We ran PBE0-D3(BJ) on the gas-phase reaction BF2Cl → BFCl + F and found that its length of the B-F bond to the dissociating ligand before dissociation is 1.311 Å, its overall Wiberg-Mayer bond order between the leaving ligand and the rest of the complex is 0.98, its inverse compliance constant of the breaking bond is 709 N/m, its q_Bader(LG), reactant (LG = leaving group) is -0.83 e and its bond snapping energy (electronic, unrelaxed fragments) is 693 kJ/mol.